Computed values

Task: estimate the r2SCAN+rVV10 result for C32H28CaO14PbS4 (C2/m, No. 12).
Answer: electron effective mass at 12° from the normal to the ab plane 2.0 m0, electron effective mass m_e* along the b direction 14 m0 and electron effective mass in a direction tilted 12 degrees from the a axis 21 m0

Task: estimate the r2SCAN+U result for VOF2 (Cc, No. 9).
Answer: m_e* along [101] 1.7 m0 and electron effective mass m_e* along the b direction 5.0 m0